First-principles data

compound, case, theory, remark, result
pristine Co(0001), "Al atom (in CH3Al; bonded to C, and to 3 Co of the surface) of reacted AlHMe2 (split into CH3Al (on Co), H (on Co) and CH3 (on Co)), coverage 1.19 per nm²", PBEsol ΔSCF on r2SCAN+rVV10 geometries, not checked against measurements; other products may be lower, "core-level Al 2p3/2 binding-energy shift (relative to Al bonded to H and 2 C in gaseous AlHMe2, after adding the adsorbate-free surface's work function) -2.14 eV"
bare α-Al2O3(1-102), "surface Al atom (bonded to 5 O, and to Cl of the adsorbate; 0.1 Å below the adsorbate-free surface's top heavy atom) beside reacted HCl (split into Cl (on Al) and H (on O)), coverage 0.82 per nm²", r2SCAN ΔSCF on r2SCAN+rVV10 geometries, "its lab check passed, but had no case like this; other products may be lower", Al 2p3/2 chemical shift referenced to the substrate's own Al 2p3/2 line 0.07 eV; initial-state contribution to the Al 2p3/2 core-level shift relative to the substrate peak -0.06 eV; final-state (screening) contribution to the Al 2p3/2 binding energy shift from the substrate line 0.13 eV
pristine GaAs (110) facet, "Al atom (bonded to 2 C and Cl, and to As of the surface) of intact adsorbed AlMe2Cl, coverage 0.74 per nm²", HSE06 ΔSCF on r2SCAN+rVV10 geometries, not checked against measurements, "Al 2p3/2 photoelectron binding-energy shift ΔE_b, taking Al bonded to 2 C and Cl in gaseous AlCl(CH3)2 as zero -2.36 eV"
"(100) surface of Si0.5Ge0.5 with each dimer capped by OH at silicon and H at germanium, the groups alternating sides along the row", "Al atom (in C4H10Al; bonded to 2 C, and to O of the surface) of reacted AlEt3 (split into C4H11AlO (with OH from the slab, with no bond to the surface) and C2H5 (on Si)), coverage 0.82 per nm²", PBEsol ΔSCF on r2SCAN+rVV10 geometries, not checked against measurements; one random arrangement of the alloy; other products may be lower, Al 2p3/2 core-electron binding energy shift (ΔCEBE) from Al attached to 3 C in gaseous Al(C2H5)3 -0.53 eV
pristine AlN (10-10) facet, "surface Al atom (bonded to 3 N, and to N of the adsorbate; level with the adsorbate-free surface's top heavy atom; one of 3 alike) beside the adsorbed product of the step Ti(NMe2)4 → Ti(NMe2)3* + NMe2*, coverage 1.08 per nm²", PBEsol ΔSCF on r2SCAN+rVV10 geometries, "its lab check passed, but had no case like this; the product may have lower forms", Al 2p3/2 chemical shift referenced to the substrate's own Al 2p3/2 line 0.31 eV
pristine NiAl (110) facet, "surface Al atom (bonded to 6 Ni and 3 Al, and to Cl and W of the adsorbate; 0.1 Å above the adsorbate-free surface's top heavy atom) beside intact adsorbed WCl6, coverage 1.08 per nm²", r2SCAN ΔSCF on r2SCAN+rVV10 geometries, "its lab check passed, but had no case like this; partly dissociated, with a bond stretched by over 18%; may be in another magnetic state; at best metastable, as a reacted form is lower", Al 2p3/2 chemical shift referenced to the substrate's own Al 2p3/2 line 0.39 eV; initial-state contribution to the Al 2p3/2 core-level shift relative to the substrate peak 0.45 eV; final-state (screening) contribution to the Al 2p3/2 binding energy shift from the substrate line -0.06 eV
TiN(111) with a complete NH monolayer at the would-be N positions, "Al atom (bonded to O and 2 C, and to N of the surface) of intact adsorbed AlMe2(OiPr), coverage 1.08 per nm²", RPBE ΔSCF on r2SCAN+rVV10 geometries, not checked against measurements; an idealized termination; the hole is probably overscreened in this small cell, "core-level Al 2p3/2 binding-energy shift (relative to Al bonded to O and 2 C in gaseous AlMe2(OiPr), after adding the adsorbate-free surface's work function) -3.89 eV"
2×1-reconstructed Si(100) slab with both atoms of every dimer singly F-terminated, "Al atom (in C4H10Al; bonded to 2 C, and to 2 F of the surface) of reacted AlEt3 (split into C4H10AlF (with F from the slab, on F) and C2H5 (on Si)), coverage 0.85 per nm²", r2SCAN ΔSCF on r2SCAN+rVV10 geometries, not checked against measurements; other products may be lower, Al 2p3/2 core-electron binding energy shift (ΔCEBE) from Al attached to 3 C in gaseous Al(C2H5)3 0.57 eV; initial-state part of the Al 2p3/2 shift (relative to Al bonded to 3 C in gaseous AlEt3) 1.68 eV; final-state (screening) part of the Al 2p3/2 shift (relative to Al bonded to 3 C in gaseous AlEt3) -1.11 eV